Calculated properties

Crystal	Symmetry	Method	Remark	Result
ScAg2InO4	P-3m1	DFT (PBEsol)	-	C13 91.03 GPa; C33 338.0 GPa; C44 12.14 GPa; ν (Hill average) 0.375
Ba3RuFe2O9	P-3m1	DFT (PBEsol)	-	C13 85.46 GPa; C33 300.6 GPa; C44 78.94 GPa; largest local spin magnetic moment μ_spin 2.949 μB; ν (Hill average) 0.264; aggregate compressional wave velocity VP 6.280 km s⁻¹
CsTl2NbTe4	I-42m	DFT (PBEsol)	-	C13 6.96 GPa; C33 22.97 GPa; C44 3.58 GPa; ν (Hill average) 0.338; aggregate compressional wave velocity VP 1.966 km s⁻¹; vt (polycrystal) 0.972 km s⁻¹
Fe4Co5	I4/mmm	DFT (PBEsol)	-	C13 181.1 GPa; C33 303.9 GPa; C44 148.7 GPa; largest local spin magnetic moment μ_spin 2.644 μB; ν (Hill average) 0.298; aggregate compressional wave velocity VP 6.405 km s⁻¹
Cr2CoGaO6	R3	DFT (PBEsol)	-	C13 176.1 GPa; C33 338.2 GPa; C44 121.5 GPa; largest local spin magnetic moment μ_spin 2.456 μB; ν (Hill average) 0.307
InGaSeTe	P3m1	rVV10	doubtful: it relaxed to a cell whose proportions differ from the given one's by over 8%	C13 18.08 GPa; C33 33.29 GPa; C44 12.72 GPa; ν (Hill average) 0.281
K2Pb2AsSb	P3m1	DFT (PBEsol)	-	C13 14.08 GPa; C33 26.34 GPa; C44 12.88 GPa; ν (Hill average) 0.263; aggregate compressional wave velocity VP 2.618 km s⁻¹; vt (polycrystal) 1.485 km s⁻¹
Nb2Mn3Ge	P63/mmc	DFT (PBEsol)	-	C13 148.3 GPa; C33 405.9 GPa; C44 92.89 GPa; largest local spin magnetic moment μ_spin 1.037 μB; ν (Hill average) 0.315
CrPt2Ni	P4/mmm	HSE06 hybrid DFT	-	C13 145.8 GPa; C33 286.5 GPa; C44 107.7 GPa; largest local spin magnetic moment μ_spin 3.397 μB; ν (Hill average) 0.267
FeCo3Pd2	P-3m1	r2SCAN meta-GGA	-	C13 112.3 GPa; C33 354.3 GPa; C44 50.75 GPa; largest local spin magnetic moment μ_spin 2.996 μB; ν (Hill average) 0.355; aggregate compressional wave velocity VP 5.233 km s⁻¹
MgAuZn2	I-4m2	DFT (PBEsol)	-	C13 84.45 GPa; C33 115.2 GPa; C44 42.10 GPa; ν (Hill average) 0.370; aggregate compressional wave velocity VP 3.713 km s⁻¹; vt (polycrystal) 1.689 km s⁻¹
Cs4HgP2	R-3m	DFT (PBEsol)	-	C13 6.91 GPa; C33 32.88 GPa; C44 4.63 GPa; ν (Hill average) 0.303; aggregate compressional wave velocity VP 2.285 km s⁻¹; vt (polycrystal) 1.214 km s⁻¹
RaAgSF	P4/nmm	DFT (PBEsol)	-	C13 46.47 GPa; C33 74.91 GPa; C44 32.55 GPa; ν (Hill average) 0.308; aggregate compressional wave velocity VP 3.528 km s⁻¹; vt (polycrystal) 1.858 km s⁻¹
V2MoPd	P4/mmm	DFT (PBEsol)	-	C13 158.8 GPa; C33 320.3 GPa; C44 73.60 GPa; ν (Hill average) 0.351; aggregate compressional wave velocity VP 5.925 km s⁻¹; vt (polycrystal) 2.842 km s⁻¹
LaPdAuIn	R3m	DFT (PBEsol)	-	C13 59.32 GPa; C33 86.33 GPa; C44 31.33 GPa; ν (Hill average) 0.347; aggregate compressional wave velocity VP 3.372 km s⁻¹; vt (polycrystal) 1.631 km s⁻¹
MnFe3PtNi3	P4mm	DFT (PBEsol)	-	C13 165.8 GPa; C33 298.1 GPa; C44 130.2 GPa; largest local spin magnetic moment μ_spin 3.163 μB; ν (Hill average) 0.291; aggregate compressional wave velocity VP 5.566 km s⁻¹